SrAu₂ (space group P6/mmm) was studied in r2SCAN, where its net magnetic moment μ equals 0.00 Bohr magnetons per atom.
Zr₂IrZn (space group P2₁/m) was studied in r2SCAN, where its net magnetic moment μ equals 0.00 Bohr magnetons per atom.
Y₆C₃Se₂ (space group C2/m) was studied in r2SCAN (remark: the magnetic order is undecided), where its net magnetic moment μ equals 0.09 Bohr magnetons per atom.
Within r2SCAN, TiMoAl₆ (space group P4/mmm) is found to have a net magnetic moment μ of 0.00 Bohr magnetons per atom.
InB₃O₆ (space group Ibam) was studied in r2SCAN, where its net magnetic moment μ equals 0.00 Bohr magnetons per atom.
Within r2SCAN, KAuGa (space group Pnma) is found to have a net magnetic moment μ of 0.00 Bohr magnetons per atom.
Within r2SCAN, La₃Ni₃Ga (space group Cmcm) is found to have a net magnetic moment μ of 0.00 Bohr magnetons per atom.
Within r2SCAN, Al₂Si₂O₇ (space group C2/c) is found to have a net magnetic moment μ of 0.00 Bohr magnetons per atom.